DFT results

formula & symmetry & system & functional & average outward relaxation of the first-neighbor shell around the defect [Å] & maximum host-atom displacement [Å] \\
\hline
ordered In$_{0.5}$Ga$_{0.5}$S & R3m, #160 & neutral gallium antisite on the indium site (Ga$_\text{In}$), 28-atom host supercell & PBE+D3(BJ) & -0.162 & 0.170 \\
MoSe$_4$Ta & P$\bar{6}$m2, #187 & neutral molybdenum vacancy (V$_\text{Mo}$), 24-atom host supercell & rev-vdW-DF2 & -0.002 & 0.029 \\
AlAsInSb & P3m1, #156 & neutral antimony antisite on the aluminum site (Sb$_\text{Al}$), 36-atom host supercell & LDA & 0.230 & 0.313 \\
SnSi5C6 & P31m & neutral C vacancy (site 2 of 3), 36-atom cell & PBE & -0.044 & 0.152 \\
MoS$_2$Se$_2$W & P3m1, #156 & neutral tungsten vacancy (V$_\text{W}$) (next to 6 S), 36-atom host supercell & r2SCAN+rVV10 & 0.039 & 0.327 \\
CuPt-type In$_{0.5}$Ga$_{0.5}$As & - & neutral indium antisite on the gallium site (In$_\text{Ga}$), 28-atom host supercell & PBEsol & 0.137 & 0.137 \\
MgCd2Zn3O6 & C222 & neutral Zn vacancy (site 2 of 2), 24-atom cell & PBE & 0.372 & 0.415 \\
Cd5ZnSSe5 & Pm & neutral Zn-on-Cd antisite (site 5 of 5), 24-atom cell & PBE & -0.140 & 0.158 \\
HfTi3O8 & Immm & neutral Hf-on-Ti antisite (site 2 of 2), 36-atom cell & PBE & 0.086 & 0.121 \\
ordered Mg$_{0.5}$Zn$_{0.5}$O & R$\bar{3}$m, #166 & neutral magnesium antisite on the zinc site (Mg$_\text{Zn}$), 28-atom host supercell & PBEsol & -0.022 & 0.023 \\
N$_3$TiZr$_2$ & P$\bar{3}$m1, #164 & neutral nitrogen vacancy (V$_\text{N}$) (next to 6 Zr), 24-atom host supercell & PBE & 0.037 & 0.037 \\
K2PdC2 & P-3m1 & neutral Pd vacancy, 30-atom cell & LDA & 0.006 & 0.101 \\
ordered Sn$_{0.5}$Si$_{0.5}$O$_2$ & P$\bar{4}$2$_1$m, #113 & neutral tin antisite on the silicon site (Sn$_\text{Si}$), 24-atom host supercell & PBE & 0.176 & 0.229 \\
ordered Mg$_{0.25}$Zn$_{0.75}$O & Pm$\bar{3}$m, #221 & neutral oxygen vacancy (V$_\text{O}$) (next to 2 Mg and 4 Zn), 32-atom host supercell & PBE & -0.050 & 0.127 \\
Pt$_2$Si$_4$TiZr & Pm, #6 & neutral zirconium vacancy (V$_\text{Zr}$), 32-atom host supercell & PBE & -0.158 & 0.551 \\
AlIr & P3m1, #156 & neutral iridium vacancy (V$_\text{Ir}$) (site 2 of 4), biaxial ε$_∥$ = -3% on (0001), 32 atoms/cell & PBE & -0.039 & 0.125 \\
In2Ga3P2As3 & Cm & neutral P-on-Ga antisite (next to 1 As and 3 P), 30-atom cell & PBEsol & 0.004 & 0.094 \\
HfPtSe$_2$Te$_2$ & P3m1, #156 & neutral platinum vacancy (V$_\text{Pt}$), 24-atom host supercell & r2SCAN+D3(BJ) & -0.181 & 0.375 \\
AuCuSb$_4$Y$_2$ & P$\bar{4}$m2, #115 & neutral yttrium antisite on the copper site (Y$_\text{Cu}$), 32-atom host supercell & PBEsol & 0.087 & 0.165 \\
AuLiO & Cmme, #67 & neutral oxygen vacancy (V$_\text{O}$), 24-atom host supercell & PBEsol & -0.193 & 0.360 \\
LiMn2InTe4 & I-42m & neutral In-on-Mn antisite, 32-atom cell & r²SCAN & 0.172 & 0.174 \\
In2Ga3N5 & R3m & neutral N vacancy (site 1 of 5), 30-atom cell & PBEsol & -0.107 & 0.161 \\
GeSi$_5$ & I$\bar{4}$m2, #119 & neutral silicon antisite on the germanium site (Si$_\text{Ge}$), 30-atom host supercell & PBEsol & -0.039 & 0.039 \\
IrPt$_3$Si$_4$ & Pm, #6 & neutral iridium vacancy (V$_\text{Ir}$), 32-atom host supercell & r²SCAN & -0.082 & 0.198 \\